Computed values

Crystal	System	Theory	Remark	Result
polar orthorhombic (Pca21) ZrO2 with Y on 6.25% of the cation sites and compensating vacancies on 1.56% of the O sites	(111) film at +1% biaxial strain, one quasi-random Zr30Y2O63 cell, single domain, axis 1 the long one and 3 along the polarization as counted from fluorite	DFT (PBEsol)	not checked against measurements	C11 320 GPa; C22 357 GPa; C33 355 GPa; C23 119 GPa; C13 99 GPa; C12 127 GPa
hydroxylated α-cristobalite SiO₂(101) (single silanols, 4.9 OH/nm²)	band of the symmetric Hf-C stretch of CH bonded to two C and Hf (mixed with the skeletal bend at N bonded to two C and Hf; skeletal bend at HfH bonded to five C, N and O; 2 modes per cell) at the reacting site after the step O-Hf(C5H5)(NMe2)2* → O-HfH(C5H5)(NMe2)* + MeN=CH2 (earlier: HfCp(NMe2)3 binds at O-H and loses NMe2 as HNMe2), cell area 1.6 nm²	r2SCAN+rVV10	not checked against measurements; the product may have lower forms; less sure, as it couples to atoms that were held	surface-normal component of the infrared intensity per cell 2.1 km/mol